Calculated properties

Formula & Case & Functional & Remark & Defect-induced initial-state In 3d CLS of a single atom at 3.3 Å from the centre of the defect [eV] & Defect-induced initial-state O 1s CLS of a single atom at 3.4 Å from the centre of the defect [eV] & Defect-induced initial-state O 1s CLS of a single atom at 3.5 Å from the centre of the defect [eV] \\
\hline
amorphous Al2O3 on cubic bixbyite In2O3(001) & O vacancy with added F (charge +1; 1.4 Å into the amorphous Al2O3 from the interface; nearest its centre are F at 0.0 Å, Al at 1.7 Å and O at 2.5 Å) in a stack & PBEsol on HSE06 geometries & atoms' shifts narrowly missed their lab check; one small model of the interface & 0.31 & 0.15 & 0.36 \\